First-principles data

r2SCAN meta-GGA run on orthorhombic HfO2 [No. 29], (Sc_Hf + C_O) complex, charge +3, at a 3-fold site of O, C1 symmetry, atom: the defect's C, with 2 O, 1 Hf and 1 Sc as neighbours finished: largest principal self-force constant with all other atoms frozen = 52.9 eV/Å², middle eigenvalue of the on-site force-constant matrix with all other atoms held fixed = 40.5 eV/Å², minimum principal value of the onsite force-constant tensor Φ_ii (all other atoms clamped) = 13.9 eV/Å²
rev-vdW-DF2//r2SCAN+rVV10 run on clean (110) surface of GaP, reaction Sb(CH3)3(g) → Sb(CH3)2* + CH3* (dissociative adsorption; Sb(CH3)2 goes to the P atom and CH3 to the Ga atom) at two bonded surface atoms (bare Ga and bare P), simulation box cross-sectional area: 1.25 nm2 (remark: r2SCAN+rVV10 missed its lab check on barriers; a higher saddle may lie on the way) finished: barrier height ΔE‡ referenced to the adsorbed reactant state = 1.64 eV, energy of the activated complex with the isolated reactants taken as zero = 0.56 eV, barrier ΔE‡ to the back reaction = 1.94 eV
PBEsol (partly with r2SCAN force constants) + T-matrix run on alpha-Ga2O3 [No. 167], N_O, q = -1 (remark: not checked against measurements; the defect's scattering is probably a little low; a charged defect's resonance can depend on the cell's size) finished: lowest-lying phonon scattering resonance frequency, phase-shift derived, sharp or broad = 7.9 THz
HSE06 on r2SCAN+rVV10 geometries run on magnesium-doped ZrO2 in the polar Pca2_1 phase, Mg on 6.25% of cation sites with compensating V_O on 3.12% of O sites, polar-phase (111) in-plane lattice, ε_∥ = 0%, this phase in its lowest-energy epitaxial orientation, single quasirandom Zr30Mg2O62 supercell (remark: not checked against measurements) finished: HOMO energy relative to the polar Pca2_1 film, anion-aligned = 0.00 eV, conduction band edge relative to that of the polar Pca21 film, with levels aligned at the anions = 0.04 eV
optB88-vdW//rev-vdW-DF2 run on the reaction HCHO* → CH2* + O* on Ru(0001) precovered with 2.9 CH2CHCH2 per nm², 1.02 nm² cell (remark: not checked against measurements) finished: ΔE of reaction with adsorbates at infinite separation = -1.03 eV
harmonic transition-state theory on optB88-vdW//rev-vdW-DF2 run on surface step Ir(C2H4)2(acac)* → Ir(C2H4)2* + acac* on the Ir(100) surface, acac: acetylacetonate (remark: the same calculation in rev-vdW-DF2 missed its lab check on barriers; a bond is so stretched that an adsorbate may be little more than its pieces; it probably has a faster way to split; DFT didn't follow the whole path) finished: log10 of the reverse rate constant in s⁻¹ at 300 °C, per site at unit coverages = 0.9
DD-PBE0 on HSE06 geometries run on zircon-type HfSiO4, (P_Si + N_O) complex, charge -1, spin 1/2, about C1 symmetry, nucleus: O with 1 Si at 1.61 Å and 2 Hf at 2.18 to 2.19 Å, 2.19 Å from the atom with the most spin, the lower in isotropic coupling's size of 2 such (remark: this charge is never the stable one; the sign means little, as η is near 1) finished: ¹⁷O quadrupolar coupling constant C_Q = -2.78 MHz
DFT (PBEsol) run on α-cristobalite SiO2(101) surface with 4.9 single silanol groups per nm², band of the O-H stretch of hydrogen-bonded OH bonded to Si (one mode per cell) at the reacting site after the step O-HfCl3* + tBuOH → O-HfCl2(OtBu)* + HCl (earlier: HfCl4 binds at O-H and loses Cl as HCl), computational cell 1.6 nm² in area (remark: the product may have lower forms) finished: average bond length for the stretching mode = 1.006 angstrom